Computed values

Within r2SCAN+rVV10, the reaction O-BCl2* + N2H4 → O-BCl(NHNH2)* + HCl (co-reactant's ligand exchange; following O-H* + BCl3 → O-BCl2* + HCl; the grafted B is bonded to one O of the surface) on α-cristobalite SiO₂(101) at a hydroxyl coverage of 4.9 nm⁻² (one OH per silanol Si) (in-plane supercell area of 1.63 nm²) is found to have an equilibrium length of the product's newly created B-N bond of 1.39 angstrom.
Within r2SCAN+rVV10, the reaction N-H* + N-B(NH2)2* → (N)2B(NH2)* + NH3 (condensation; following N-H* + BCl3 → N-BCl2* + HCl and then N-BCl2* + NH3 → N-BCl(NH2)* + HCl and then N-BCl(NH2)* + NH3 → N-B(NH2)2* + HCl; the grafted B is bonded to one NH of the surface) on (0001) surface of β-Si₃N₄ covered with NH₂ (6.0 nm⁻²) and NH (6.0 nm⁻²) (in-plane supercell area of 1.50 nm²) is found to have an equilibrium length of the product's newly created B-N bond of 1.52 angstrom.